DFT results

Within r2SCAN+D3(BJ)-ATM, HgSn3SbAs in P21/m, monoclinic is found to have a formation energy of 0.0 eV per atom.
Within DFT (LDA), a (110) slab of niobium nitride (NbN) in I41md, tetragonal (d_slab = 5.1 Å) is found to have an electron affinity of 3.2 eV.
Within hybrid DFT (HSE06), the SrGaP (100) surface in Pnma, orthorhombic (d_slab = 10.8 Å) (remark: doubtful: the run may have ended in a false, metastable or unconverged electronic or spin state) is found to have a work function of 3.7 eV.
Within AM05, Ti2Nb2Mo2CoCu in P-4m2 is found to have a density of states within about 0.4 eV of the Fermi level of 0.887 states/eV per atom, a spin polarisation near the Fermi level of 0.56 % and a largest spin moment on one atom of 0.226 μB.